{"formula": "Sn2AsTe", "sg": "R-3m", "xc": "DFT-HSE06", "calculated energy band gap [eV]": 0.00}
{"formula": "ZrKF5", "sg": "Immm, orthorhombic", "case": "-1.5% biaxial strain parallel to (001)", "xc": "DD-r2SCANH", "calculated energy band gap [eV]": 12.78}
{"formula": "cubic BN", "case": "-2.4% [001] uniaxial strain", "measured": "unstrained BN (zincblende, F-43m): band gap = 6.4 eV (300 K)", "xc": "DFT-HSE06", "calculated energy band gap [eV]": 5.29}
{"formula": "NaKCsP", "sg": "P-3m1, trigonal", "xc": "DFT (LDA)", "remark": "doubtful: it relaxed to a cell whose proportions differ from the given one's by over 8%", "calculated energy band gap [eV]": 0.59}
{"formula": "Al2GaInN4", "sg": "P3m1, trigonal", "xc": "WC+SOC", "calculated energy band gap [eV]": 1.10}
{"formula": "ZnPbBe2Te4", "sg": "P3m1, trigonal", "case": "keeping the Be2HgZnTe4 lattice", "xc": "PBEsol+U", "calculated energy band gap [eV]": 0.45}
{"formula": "ZnPtHf", "sg": "Cmcm, orthorhombic", "xc": "r2SCAN+D3(BJ)+SOC", "calculated energy band gap [eV]": 0.00}
{"formula": "PbO2", "sg": "I4/m, tetragonal", "case": "-1.5% [110] uniaxial strain", "measured": "unstrained PbO2 (β, P42/mnm): optical gap = 1.7 eV", "xc": "DFT-HSE06", "calculated energy band gap [eV]": 1.49}
{"formula": "TiZr2S2Se4", "sg": "C2/m", "xc": "HSE06+D3(BJ)", "calculated energy band gap [eV]": 0.85}
{"formula": "GaCsAsH", "sg": "P3m1, trigonal", "xc": "PBE0", "calculated energy band gap [eV]": 2.31}
{"formula": "IrVGe", "sg": "F-43m, cubic", "xc": "mTASK", "calculated energy band gap [eV]": 0.93}
{"formula": "W3MoS4Se4", "sg": "P1, triclinic", "xc": "HSE06+D3(BJ)", "calculated energy band gap [eV]": 1.25}
{"formula": "Zn4BeSe5", "sg": "I-4m2, tetragonal", "xc": "DFT-PBEsol", "calculated energy band gap [eV]": 1.61}
{"formula": "KBr3", "sg": "R-3m", "xc": "DFT-HSE06", "calculated energy band gap [eV]": 3.22}
{"formula": "ordered Sn0.25Ge0.75O", "sg": "P1, triclinic", "case": "+0.75% biaxial strain parallel to (001)", "xc": "DD-r2SCANH", "calculated energy band gap [eV]": 2.99}
{"formula": "Al3MoY2", "sg": "R-3m, rhombohedral", "xc": "optB88-vdW", "calculated energy band gap [eV]": 0.00}
{"formula": "Ca2SeF2", "sg": "Fmmm, orthorhombic", "xc": "DFT-HSE06", "calculated energy band gap [eV]": 3.64}
{"formula": "weberite-type TaLa3O7", "case": "-1% [010] uniaxial strain", "measured": "unstrained TaLa3O7 (orthorhombic weberite, Cmcm): band gap = 4.6 eV", "xc": "rev-vdW-DF2", "calculated energy band gap [eV]": 3.50}
{"formula": "PdV5", "sg": "Cmmm, orthorhombic", "xc": "PBEsol+DMFT", "calculated energy band gap [eV]": 0.00}
{"formula": "Ni3Ta", "sg": "Pm-3m, cubic", "xc": "rev-vdW-DF2", "calculated energy band gap [eV]": 0.00}
{"formula": "VCu2TeS3", "sg": "Cm, monoclinic", "case": "under biaxial strain of +1.5% in the (001) plane, other dimensions fixed", "xc": "HISS+SOC", "calculated energy band gap [eV]": 0.00}
{"formula": "CaO3", "sg": "Aea2, orthorhombic", "xc": "DFT-PBEsol", "calculated energy band gap [eV]": 2.28}
{"formula": "TiAuGa2", "sg": "P4/mmm", "xc": "DFT-HSE06", "calculated energy band gap [eV]": 0.00}
{"formula": "CuPdZrMg", "sg": "F-43m, cubic", "xc": "HSEsol+SOC", "calculated energy band gap [eV]": 0.00}